compound	symmetry	system	theory	electron affinity χ [eV]
RbSb(001)	P2_12_12_1, no. 19	12.7 Å film	TM	1.3
Sr2Sb2Te(101)	I4/mmm, no. 139	8.3 Å film	HISS	2.3
In2Ga4As3Sb3(10-10)	P31m, no. 157	6.4 Å film	HISS+SOC	4.3
PtTe	P42/mmc	(101) surface, 13.6 Å film	r²SCAN+SOC	4.8
NaMgSb	P4/nmm	(101) surface, 11.8 Å film	DFT-r2SCAN	3.9
ZnSnSbBi	-	(11-20) film, about 9 Å thick (on the ordered crystal's own axes), with As for the outermost Bi	DFT-HSE06	4.4
CaSnO3 (calcium stannate)	-	(110) film, about 12 Å thick (on the ordered crystal's own axes)	DFT-HSE06	3.5
Ag2WSe4	I-42m, no. 121	sheet, 2 layers	r²SCAN+rVV10	4.1